With RPBE + harmonic transition-state theory on rescaled r2SCAN geometries and vibrations, we obtain for F hopping between interstitial positions in NiSi2 (nickel disilicide) (Fm-3m, No. 225) (exposed to HF and H2 at 1 bar each, extrapolated from infinite dilution, ignoring compound formation) (remark: not checked against measurements) a log10 permeability in atoms/(m·s) at 100 °C of -28.9, a log10 permeability in atoms/(m·s) at 400 °C of -7.9 and a log10 permeability in atoms/(m·s) at 800 °C of 1.9. With r2SCAN + harmonic transition-state theory, we obtain for Br hopping between interstitial positions in RuAl (ruthenium monoaluminide) (Pm-3m, No. 221) (p(Br2) = 1 bar, dilute-solution approximation, compound formation neglected) (remark: not checked against measurements; the small cell strains the interstitial, raising its energy; the small cell strains the saddle, raising its energy) a log10 permeability in atoms/(m·s) at 100 °C of -87.5, a log10 permeability in atoms/(m·s) at 400 °C of -40.7 and a log10 permeability in atoms/(m·s) at 800 °C of -19.0. Calculations on F hopping between interstitial positions in Al3Ni2 (P-3m1, No. 164) (fastest diffusion direction, in the (001) plane, p(HF) = p(H2) = 1 bar, assuming a dilute solution and no compound formation) with RPBE + harmonic transition-state theory on rescaled r2SCAN geometries and vibrations (remark: not checked against measurements; the barrier within one plane is at rougher settings; one saddle of the network is mostly a move of host atoms, with an assumed prefactor; one hop wasn't confirmed by a DFT saddle, so a barrier may be higher; reaching this path from the most stable site may cost more) yield a log10 permeability in atoms/(m·s) at 100 °C of -2.4, a log10 permeability in atoms/(m·s) at 400 °C of 6.5 and a log10 permeability in atoms/(m·s) at 800 °C of 10.8. Calculations on O migration by the interstitial mechanism in VC (Fm-3m) (at rest O takes a site of C and pushes that atom out, under 1 bar each of H2O and H2, as if the solution stayed dilute and no compound formed) with r2SCAN + harmonic transition-state theory (remark: not checked against measurements; run without spin, though r2SCAN would give the crystal moments; a lower path may have been missed) yield a log10 permeability in atoms/(m·s) at 100 °C of -66.9, a log10 permeability in atoms/(m·s) at 400 °C of -27.9 and a log10 permeability in atoms/(m·s) at 800 °C of -9.6. With r2SCAN + harmonic transition-state theory, we obtain for P hopping between interstitial positions in RuO2 (ruthenia) (P42/mnm, No. 136) (fastest direction, in the (001) plane, at 1 bar P2, assuming a dilute solution and no compound formation) (remark: not checked against measurements; run without spin, though r2SCAN would give the crystal moments; one saddle of the network is mostly a move of host atoms, with an assumed prefactor; a lower path may have been missed; beyond the dilute limit, so only a formal value) a log10 permeability in atoms/(m·s) at 100 °C of 7.1, a log10 permeability in atoms/(m·s) at 400 °C of 11.5 and a log10 permeability in atoms/(m·s) at 800 °C of 13.5. With RPBE + harmonic transition-state theory on rescaled r2SCAN geometries and vibrations, we obtain for F hopping between interstitial positions in ZrSi2 (zirconium disilicide) (Cmcm, No. 63) (along [100], where transport is fastest, 1 bar F2 atmosphere, treated as an ideal dilute solution without compound formation) (remark: not checked against measurements; beyond the dilute limit, so only a formal value) a log10 permeability in atoms/(m·s) at 100 °C of 15.3. Calculations on P hopping between interstitial positions in Al3Ru2 (I4/mmm, No. 139) (fastest diffusion direction, in the (001) plane, p(PH3) = p(H2) = 1 bar, assuming a dilute solution and no compound formation) with PBEsol + harmonic transition-state theory on rescaled r2SCAN geometries and vibrations (remark: not checked against measurements) yield a log10 permeability in atoms/(m·s) at 100 °C of -23.5, a log10 permeability in atoms/(m·s) at 400 °C of -3.0 and a log10 permeability in atoms/(m·s) at 800 °C of 6.6. With PBEsol + harmonic transition-state theory on rescaled r2SCAN geometries and vibrations, we obtain for S migration by the interstitial mechanism in IrSi (Pnma) (on the way S takes a site of Si and pushes that atom out, in the fastest direction, along [001], under 1 bar of S2, as if the solution stayed dilute and no compound formed) (remark: not checked against measurements; one saddle of the network is mostly a move of host atoms, with an assumed prefactor) a log10 permeability in atoms/(m·s) at 100 °C of -33.5, a log10 permeability in atoms/(m·s) at 400 °C of -10.9 and a log10 permeability in atoms/(m·s) at 800 °C of -0.4.